DFT results

| formula | case | theory | remark | overlayer-induced change in work function ΔW [eV] |
|---|---|---|---|---|
| bare Ni(111) | ordered monolayer of the carboxylic acid C11H5F17O2 (R-COOH → RCOO* + ½ H2, R = 1H,1H,2H,2H-perfluorodecyl), 2.75 molecules per nm², 1 per cell | r2SCAN+rVV10 on rev-vdW-DF2 geometries | this kind of calculation missed its lab check; such changes were mostly too negative | 0.43 |